{"formula": "TiSnSe2", "sg": "R-3m", "xc": "r²SCAN", "interband ε2 (0.5 eV)": 70, "interband ε2 (0.75 eV)": 27, "interband ε2 (1 eV)": 16, "interband ε2 (1.25 eV)": 17, "interband ε2 (1.5 eV)": 13, "interband ε2 (2 eV)": 12}